Calculated properties

crystal	symmetry	case	functional	remark	result
substitutionally Cl-doped w-CdS (P6₃mc), Cl_S at 1.39% site fraction of the S sublattice, 2.8×10²⁰ cm⁻³	-	periodic array of neutral dopants, at the undoped r2SCAN+rVV10 lattice, no spin-orbit coupling	TASK on r2SCAN geometries	the same calculation in HSE06 missed its lab check	increase in the optical gap ΔE_g,opt (undoped host, rigid bands, equal electron density) 0.664 eV; optical mass for the same number of electrons added to the frozen bands of the undoped host 0.332 m_0; unscreened ħω_p (undoped host, rigid bands, same electron concentration) 1.07 eV
a bilayer of PtSSe (S-Pt-Se from the bottom) in AbC BaC stacking	-	sites lettered from the bottom, anions in capitals	LDA	not checked against measurements	VB edge position relative to E_vac on the upper side -5.010 eV; E_CBM − E_vac (top side) -4.392 eV
cleavage of the Hf–O bond by HF in water for the Hf(OH)₃-OHf(OH)₃ cluster model of HfO₂	-	4 further explicit waters, etchant at 1 mol/L, a path on which the metal first binds the new group	r2SCAN-D4/SMD//B3LYP-D4	this method missed its lab check; includes the metal's uptake of water; the metal may hold too few waters; forms with a further bridge, which can be much lower, were left out	G_rel of the product complex (25 °C, reference: infinitely separated reactants) -135.3 kJ mol⁻¹
wurtzite GaN with Fe on 4.17% of the cation sites	-	stress-free, one quasi-random Ga46Fe2N48 cell, single domain	HSE06	the same calculation in r2SCAN+rVV10 missed its lab check	piezoelectric coefficient d33 2.6 pm/V; piezoelectric coefficient d31 -1.4 pm/V; piezoelectric coefficient d15 -2.9 pm/V; d33,f of a substrate-clamped film along the c axis 1.94 pm/V
polar o-Hf₀.₅Zr₀.₅O₂ with 6.25% of the cations replaced by Sr and 3.12% of the O sites left vacant as compensation	-	(111) film at 0% biaxial strain, one quasi-random Hf15Zr15Sr2O62 cell, uniform polarization reversal with oxygen crossing the cation planes, through Pbcm	r²SCAN	the same calculation in r2SCAN+rVV10 missed its lab check; real films switch at far lower fields	intrinsic E_c from the steepest slope of the path (forward) 18.1 MV/cm; intrinsic coercive field for backward switching, from the steepest slope of the energy path 17.5 MV/cm
gas-phase dissociative electron attachment e⁻ + RuH(hfac)(CO)2 → RuH(CO)2 + hfac⁻	-	hfac: hexafluoroacetylacetonato	ωB97M-V//ωB97X-D3(BJ)	not checked against measurements	thermochemical threshold E_th(0 K) 0.68 eV
ruthenium metal	P6₃/mmc	Si atom adsorption on the (0001) surface, unreconstructed, with the A step (close-packed, with a square microfacet), on the vicinal (01-19) surface with terraces 10.5 Å wide on average, between A and B steps in turn, one Si per 8.1 Å of step, with Si at the step, bonded to 2 Ru of the step's foot, 2 Ru of the step's edge and 1 Ru of the terrace	PBEsol	not checked against measurements	relative energy ΔE with respect to the most favorable terrace site -1.21 eV
amorphous In-Ga oxide (In:Ga = 3:1)	-	Ga atom (bonded to 4 O; 3.45 Å from the defect) at an O vacancy (charge 0; the missing O was bonded to 2 In and 2 Ga; nearest metals Ga at 1.7 Å, In at 2.3 Å, Ga at 2.4 Å, In at 2.5 Å and Ga at 3.5 Å)	r²SCAN	not checked against measurements; a learned potential made the glass; the structure isn't a minimum in HSE06; it may ionize in a larger cell; with the core hole its sign may differ	initial-state Ga 1s binding energy relative to the average for gallium in the defect-free film 0.43 eV; Ga 1s BE shift (initial state only, same atom, defective minus pristine) 0.16 eV
the gas-phase protolysis WF5I + HI → WF4I2 + HF	-	-	transition-state theory with Eckart tunneling on r2SCAN-D4//ωB97X-D3(BJ)	the same calculation in ωB97M-V missed its lab check on rates; part of the path wasn't followed, so the barrier may be higher	log10 of the high-pressure-limit rate constant (cm³ molecule⁻¹ s⁻¹) at 100 °C -27.0; log10 of the high-pressure-limit rate constant (cm³ molecule⁻¹ s⁻¹) at 200 °C -24.2; log10 of the high-pressure-limit rate constant (cm³ molecule⁻¹ s⁻¹) at 300 °C -22.3; log10 of the high-pressure-limit rate constant (cm³ molecule⁻¹ s⁻¹) at 400 °C -20.9
gaseous GaC7H16N in the saturated vapor over solid Ga2(C5H10N)2(Me)4 (C5H10N has SMILES [NH-]C1CCCC1)	-	molecular crystal, space group P21, hypothetical packing copied from the Al analogue	PBE0-D4//rev-vdW-DF2	the same calculation in rev-vdW-DF2 missed its lab check on differences between like compounds; melting and decomposition are ignored; this method overstates metal-organics' vapor pressures, on average over tenfold	mole fraction at T(P_vap = 1 Torr) 5.6e-07
B diffusion along the coincidence interface between Rh (111) and the N-terminated (0001) face of WC-type TaN	-	matched at 16:13 surface cells, rotated by 13.9°, TaN strained by 1.5% and 1.5%	r²SCAN	this method missed its lab check; an idealized interface	sum of migration energy along [1̄01] and any defect formation energy 1.55 eV; sum of migration energy along [12̄1] and any defect formation energy 1.55 eV; activation energy in the easiest direction minus the bulk value -0.62 eV; effective boundary activation energy with segregation, Q_gb + E_seg, minus the bulk activation energy (lowest-Q direction) -0.86 eV
m-zirconium oxide	-	(Cl_{O}–Mg_{Zr}) defect complex, charge -2, spin 1/2, on the O site with 3 Zr at a mean 2.09 Å, about C1 symmetry, nucleus: Mg with 5 O at 1.97 to 2.25 Å and 1 Cl at 2.35 Å, part of the defect, 4.63 Å from the atom with the most spin	PBEsol on HSE06 geometries	-	²⁵Mg nuclear quadrupole coupling constant -5.15 MHz; Voronoi atomic spin population ρ 0.000 electrons
single C adatom on unpassivated W-terminated WC(0001)	-	-	r2SCAN+rVV10	-	shortest distance to an W atom at the transition state of the lowest-barrier hop 1.93 angstrom; adatom height at the transition state of the easiest hop, relative to the clean surface's outermost atom 1.18 angstrom; net Bader charge at the saddle point of the lowest-energy hopping path -1.32 e; magnitude of the adatom's Hirshfeld spin moment at the transition state of the lowest-barrier hop 0.00 μB
trisilylamine adsorbed on fluorinated bixbyite Y2O3(111), with 3.1 bridging F per nm²	-	coverage 0.52 per nm², intact	rev-vdW-DF2//r2SCAN+rVV10	not checked against measurements	E_slab+ads − E_slab − E_ads,free -1.16 eV
otherwise H-passivated Ge(001)-2×1 surface	-	reaction Ge2H6(g) → GeH3* + GeH3* (dissociative adsorption; GeH3 goes to the Ge atom and GeH3 to the Ga atom) at the two atoms of one dimer (bare Ge and bare Ga), 2.56 nm² cell	r2SCAN+rVV10	-	TS distance between the two Ge atoms that become bonded 2.67 angstrom; d(Ge–Ga) at the TS (bond formed) 3.05 angstrom; d(Ge–Ge) at the TS (bond cleaved) 2.61 angstrom; lower bound on the imaginary frequency of the transition state 174 1/cm
amorphous Ga-Zn oxide (Ga:Zn = 1:1)	-	O atom (bonded to 2 Ga and 1 Zn; 3.19 Å from the defect) at interstitial H (charge -1; as H on metal; nearest metals Zn at 1.6 Å, Ga at 2.1 Å, Ga at 2.4 Å, Zn at 3.0 Å and Zn at 3.1 Å)	LAK on r2SCAN geometries	such values missed their lab check; a learned potential made the glass; usually not the lowest form at this charge; the sign means little, as η is near 1	nuclear quadrupole coupling constant C_Q of ¹⁷O -3.94 MHz
bixbyite indium sesquioxide	-	(Zn_{In}–Zr_{In}) defect complex, charge 0, on the In site with 6 O at 2.18 Å and the In site with 6 O at 2.13 to 2.23 Å, atom: Zr with 6 O at 2.04 to 2.21 Å, part of the defect	HSE06 ΔSCF on r2SCAN geometries	such values missed their lab check, which had only other elements	Zr 3d XPS chemical shift vs. Zr on the In site (q = +1) -0.48 eV
post-reactive complex in the gas-phase abstraction reaction of Ga(CH₃)₃ with NH₂ to give Ga(CH₂)(CH₃)₂ and NH₃	-	doublet	ωB97X-D3(BJ)	-	entropy relative to the separated reactants at 298 K and 1 bar -128.7 J/(mol K); length of the additional Ga-N bond between the two reactants 2.19 angstrom; Mayer bond order (MBO) of the additional Ga–N bond linking the reactants 0.35; Hirshfeld partial charge summed over the first reactant's atoms -0.12 e; net spin population on the first reactant fragment 0.98
silicon	Fd3̄m	Ta_i at the core of the undissociated screw dislocation, Burgers vector 1/2⟨110⟩, line along ⟨110⟩, core structure: glide set, reconstructed with a double period, one defect per 15.4 Å of line	dielectric-dependent r2SCAN hybrid on r2SCAN geometries	the same calculation in r2SCAN missed its lab check	E_b to the dislocation (q = 0, E_b > 0 attractive) 1.31 eV
AlSb	F-43m	Te on Sb's site at the Sb core of the 30° Shockley partial, Burgers vector 1/6⟨112⟩, line along ⟨110⟩, glide plane (111), core structure: glide set, with its core atoms paired along the line, one defect per 17.5 Å of line	r²SCAN	-	nearest-neighbor distance of Te at the dislocation core, charge state -1 2.63 angstrom; Loewdin partial charge of the tellurium atom at the dislocation core, for overall defect charge -1 -0.04 e; lowest-energy site to core center distance (q = -1) 1.1 angstrom; excess Voronoi volume, in the undecorated dislocation core, of the lowest-energy site for defect charge -1 8.3 %
gaseous Hf(OSiF(OSiH3)2)(MeCp)2(CH3)	-	-	ωB97X-D3(BJ)	-	permanent dipole moment 3.32 D
one helium atom introduced into the amorphous W₂N structure	-	in one cell, at the highest saddle of the easiest endless path, with nearby atoms W 1.85, W 2.04, N 2.27 Å away	r²SCAN	a learned potential made the glass	Bader effective charge of He -0.14 e; approximate partial molar volume of helium (per atom) 6.1 Å^3; displacement of the most displaced host atom (W) 0.34 angstrom
molybdenum	Im3̄m	pair of nitrogen interstitials, 108-site supercell, 2.49 Å apart, sharing 1 host neighbour, each N beside 4 Mo	r²SCAN	-	change in relaxation volume upon pair formation -0.1 Å^3; maximum host-atom displacement 0.50 angstrom; net Bader charge of nitrogen -1.47 e; d_min(N-Mo) 1.92 angstrom
amorphous In-Ga-Zn oxide (In:Ga:Zn = 1:1:2)	-	Zn atom (neighbours O at 1.90, 1.95 and 1.96 Å; H at 1.71 Å; nearest metal Ga at 2.85 Å; 1.71 Å from the defect) at interstitial H (charge -1; as H on metal; nearest metals Zn at 1.7 Å, Ga at 1.7 Å, Zn at 2.6 Å, Ga at 3.2 Å and In at 3.3 Å)	LAK ΔSCF on r2SCAN geometries	not checked against measurements; a learned potential made the glass; usually not the lowest form at this charge; includes a lasting rearrangement of the glass; without the cell's charged background, about 0.2 eV higher per unit of positive charge	Zn 2p chemical shift in binding energy, referenced to the average of all Zn sites in the defect-free film -0.25 eV
scandium- and phosphorus-doped TiO₂ anatase (1 Sc and 1 P in place of titanium in 16 formula units)	-	lowest arrangement found, stress-free, space group P1, the ideal anatase cell's axes a ≤ b	PBEsol on r2SCAN+rVV10 geometries	this method missed its lab check	aa component of the electronic dielectric tensor 6.57; high-frequency dielectric constant along b 6.07; optical-frequency dielectric constant for E ∥ c 5.67
SiMe3Cl adsorbed on bare β-Si3N4(10-10)	-	coverage 0.76 per nm², intact	HSE06-D3//r2SCAN+rVV10	not checked against measurements; at best metastable, as a reacted form is lower in r2SCAN+rVV10	E_slab+ads − E_slab − E_ads,free -1.63 eV
amorphous InGaZnO₄ capped with amorphous Al₂O₃	-	Ga atom (bonded to 4 O at 1.82 to 1.92 Å; 2.3 Å from the defect's centre; 1.2 Å into the amorphous InGaZnO4 from the interface) at an O vacancy with added H and F (charge +2; 0.6 Å into the amorphous InGaZnO4 from the interface) in a stack	PBEsol ΔSCF on HSE06 geometries	atoms' shifts narrowly missed their lab check; one small model of the interface; includes a wider rearrangement of the stack; an unsure alignment	ΔE_B(Ga 2p) relative to the same atom in the defect-free system 0.49 eV; initial-state contribution to the Ga 2p core-level shift relative to the same atom without the defect 0.54 eV; final-state contribution to the Ga 2p core-level shift relative to the same atom without the defect -0.05 eV
vanadium monocarbide	Fm3̄m	in tension along [111], other stresses relaxed	PBEsol	the same calculation in r2SCAN missed its lab check; in r2SCAN an instability sets in before the peak	ideal strength in tension (first peak of the true stress vs. strain curve) 82.0 GPa
amorphous Ga-Zn mixed oxide with a molar Ga-to-Zn ratio of 1:2	-	O atom (bonded to 2 Ga and 2 Zn; 2.89 Å from the defect) at an O vacancy with one H 2.8 Å away (charge -1; as H on metal; the missing O was bonded to 3 Ga; the metals nearest to the vacant site are Ga at 1.5 Å, Ga at 1.6 Å, Ga at 2.5 Å, Zn at 3.3 Å and Zn at 3.7 Å)	r²SCAN	not checked against measurements; a learned potential made the glass; metals trap two of the electrons, and in HSE06 such forms are almost never as stable as charge +1; without the cell's charged background, about 0.2 eV higher per unit of positive charge; with the core hole its sign may differ	initial-state O 1s binding energy relative to the average for oxygen in the defect-free film 0.17 eV; O 1s BE shift (initial state only, same atom, defective minus pristine) -0.17 eV
a-SiOC (9 at.% C, H-free, Si₄₂C₁₀O₆₄ supercell)	-	reaction Si-C + CH3OH → Si-OCH3 + H-C of one molecule with one Si-C bond, at one 1.97 Å bond picked for a low product, with the attacked Si bonded to 3 O and 1 C, and the leaving C to 4 Si at angles of 100°, 110° and 111° to the bond	PBE0-D3(BJ) on r2SCAN+rVV10 geometries	not checked against measurements; the glass is a bond-switching model; other bonds change too	ΔE(free molecule + empty glass → pre-reaction complex) -0.56 eV
amorphous In-Zn mixed oxide with a molar In-to-Zn ratio of 1:2	-	Zn atom (with a share of the trapped electrons; neighbours O at 1.90, 1.94 and 1.99 Å; nearest metal In at 2.54 Å; 2.31 Å from the defect) at interstitial H (charge -1; as a hydroxyl; nearest metals Zn at 2.3 Å, Zn at 2.5 Å, In at 2.6 Å, In at 2.6 Å and In at 2.8 Å)	HSE06 ΔSCF on r2SCAN geometries	not checked against measurements; a learned potential made the glass; it may ionize in a larger cell; metals trap two of the electrons, and in HSE06 such forms are almost never as stable as charge +1; includes a lasting rearrangement of the glass; without the cell's charged background, about 0.2 eV higher per unit of positive charge	Zn 2p chemical shift in binding energy, referenced to the average of all Zn sites in the defect-free film -0.59 eV
diamond-cubic germanium	Fd3̄m	Ta_{Ge} center, charge +1, Ta relaxed off the site, like an interstitial beside a vacancy, no free-carrier scattering, 1e20 defects/cm³	HSE06 (partly with r2SCAN force constants) + T-matrix and Boltzmann transport	the same calculation in r2SCAN missed its lab check on dopants that give free carriers; from a small supercell, whose images affect the defect strongly	avg. phonon-defect relaxation rate 1/τ_def (f = 0.5 THz) 0.088 ns⁻¹; avg. phonon-defect relaxation rate 1/τ_def (f = 1 THz) 1.7 ns⁻¹; avg. phonon-defect relaxation rate 1/τ_def (f = 1.5 THz) 18 ns⁻¹; avg. phonon-defect relaxation rate 1/τ_def (f = 2 THz) 88 ns⁻¹; avg. phonon-defect relaxation rate 1/τ_def (f = 3 THz) 150 ns⁻¹; avg. phonon-defect relaxation rate 1/τ_def (f = 4 THz) 160 ns⁻¹